Crystal & Space group & System & Method & Calculated smallest direct gap [eV] \\
\hline
Pb2 S1 Sb2 Te4 & R3m & - & DFT-HSE06 & 0.427 \\
CdPb3S4 & R3m & at 0.5 GPa & DFT-PBEsol & 1.297 \\